Calculated properties

Compound & Symmetry & Case & Theory & Remark & Energy of substitution [eV] \\
\hline
A15 W & - & Zr substitutional (12-fold site), 1 of 32 replaced & DFT (PBEsol) & - & 1.15 \\
ZrOTe & #129 & Se dopant on a Te site, 1 of 8 replaced & rVV10 & - & -0.67 \\
Pd$_4$NiAl$_5$ & #123 & Fe dopant on an Al site (site 1 of 3), 1 of 20 replaced & r2SCAN+rVV10 & doubtful: it includes the strain energy of another functional's geometry & 1.64 \\
Ba$_3$Hf$_2$BiO$_9$ & #147 & Eu dopant on a Ba site (site 2 of 2), 1 of 9 replaced & DFT (PBEsol) & doubtful: the cells may be in different spin or electronic states, so their differences needn't come from the stated change & -0.17 \\
In$_5$Ga$_3$TeSe$_7$ & #156 & Hg dopant on an In site (site 5 of 5), 1 of 15 replaced & r2SCAN+D3(BJ) & - & 1.51 \\
PdCs2I2Br4 & I4/mmm & S at the Br position, 1 in 16 & r2SCAN+rVV10 & - & 2.02 \\
1T-HfSe$_2$ & #164 & S dopant on a Se site, 1 of 18 replaced & SevenNet-0+D3(BJ) (machine-learned potential) & - & -0.49 \\
hexagonal delafossite ScCuO$_2$ & - & Ge dopant on an O site, 1 of 16 replaced & DFT (PBEsol) & - & 6.76 \\
MgYAu2 & Fm-3m & Ni substituting for Au, 1 in 16 & HSE06 hybrid DFT & - & 1.25 \\
As$_2$O$_3$ & - & Ge dopant on an As site (site 2 of 2) in a sheet, 1 of 8 replaced & WC & doubtful: it includes the strain energy of another functional's geometry & 0.36 \\
CaRhN & P42/mmc & Al substituting for Rh, 1 in 8 & TM & doubtful: it includes the strain energy of another functional's geometry & -0.81 \\
Y$_8$GaGe$_3$Te$_4$ & #166 & Si dopant on a Ge site, 1 of 6 replaced & r2SCAN meta-GGA & - & 0.47 \\